DFT results

compound & system & functional & remark & result \\
\hline
vacuum-separated ZrO$_{2}$ (101) slab containing 8 cation planes and constructed from the non-centrosymmetric orthorhombic structure (space group Pca2_1) & polar axis c, with 3 × (O replaced by 2 F) on each face per 37 Å² cell & r2SCAN+rVV10 & not checked against measurements; it may have no barrier to the lower form; only metastable & mean bond length of F bound to 1 cation (at the polarization's positive face) 1.88 Å; mean Bader charge of F bound to 1 cation (at the polarization's positive face) -0.65 e; mean bond length of F bound to 2 cations (at the polarization's positive face) 2.18 Å; mean Bader charge of F bound to 2 cations (at the polarization's positive face) -0.78 e; mean bond length of F bound to 3 cations (at the polarization's positive face) 2.23 Å; mean Bader charge of F bound to 3 cations (at the polarization's positive face) -0.78 e \\
a free-standing (011) film of 8 cation layers cut from monoclinic (P21/c) Hf0.5Zr0.5O2 & Hf and Zr in alternate planes, with 3 × (O replaced by 2 F) on each face per 38 Å² cell & r2SCAN+rVV10 & not checked against measurements & mean bond length of F bound to 1 cation (at the face with the lower vacuum level) 1.87 Å; mean Bader charge of F bound to 1 cation (at the face with the lower vacuum level) -0.64 e; mean bond length of F bound to 2 cations (at the face with the lower vacuum level) 2.12 Å; mean Bader charge of F bound to 2 cations (at the face with the lower vacuum level) -0.74 e; mean bond length of F bound to 3 cations (at the face with the lower vacuum level) 2.21 Å; mean Bader charge of F bound to 3 cations (at the face with the lower vacuum level) -0.77 e \\
t-HfO$_{2}$ (112) slab in vacuum (P42/nmc, 8 cation layers) & indexed on a 3.6 × 3.6 × 5.2 Å cell, with 3 × (O replaced by 2 F) on each face per 36 Å² cell & r2SCAN+rVV10 & not checked against measurements; the film left that phase as it relaxed, and what it became depends on the search & mean bond length of F bound to 1 cation (at the surface) 1.87 Å; mean Bader charge of F bound to 1 cation (at the surface) -0.64 e; mean bond length of F bound to 2 cations (at the surface) 2.14 Å; mean Bader charge of F bound to 2 cations (at the surface) -0.75 e; mean bond length of F bound to 3 cations (at the surface) 2.29 Å; mean Bader charge of F bound to 3 cations (at the surface) -0.76 e \\